Simulation summary

We ran r²SCAN on Au3Ca4Ga in Pmm2, no. 25 and found that its average net Bader charge per Ca atom is 1.38 e, its average net Bader charge per Au atom is -1.49 e and its average net Bader charge per Ga atom is -1.03 e.